Calculated properties

formula & case & method & remark & Ru 3d5/2 BE shift from the substrate signal [eV] \\
\hline
clean (110)-oriented RuAl surface & surface Ru atom (bonded to 6 Al and 4 Ru, and to B and Cl of the adsorbate; 0.1 Å above the adsorbate-free surface's top heavy atom; one of 2 alike) beside reacted BCl3 (split into BCl2 (on Ru) and Cl (on Al and Ru)), adsorbed at a surface density of 1.00 × 10¹⁴ per cm² & RPBE ΔSCF on r2SCAN+rVV10 geometries & its lab check passed, but had no case like this; other products may be lower & 0.25 \\